DFT results

With r2SCAN, we obtain for SrP3 (C2/m, #12) (for T = 300 K) a frequency at 50% cumulative lattice thermal conductivity of 47 cm-1 and a frequency at 90% cumulative lattice thermal conductivity of 111 cm-1.